We ran GGA-PBEsol on PuSn3 in Pm-3m (remark: not the ground state) and found that its calculated density is 10.29 g/cm³, its mean nearest-neighbour (NN) spacing is 3.248 Å, its a-axis lattice constant is 4.593 Å and its average Sn-site bond length (12 nearest neighbors) is 3.248 Å. When it is measured, the density is 9.96 g/cm³ (AuCu3 type, from X-ray cell) and a = 4.63 Å (Cu3Au type, X-ray diffraction).
We ran r2SCAN meta-GGA on Mg4Hg2SeTe5 in Cm and found that its calculated density is 5.088 g/cm³, its mean nearest-neighbour (NN) spacing is 2.739 Å, its a-axis lattice constant is 16.77 Å, its unit-cell edge length b is 4.547 Å, its unit cell dimension c is 10.79 Å and its lattice angle β of the conventional cell is 105.5 deg.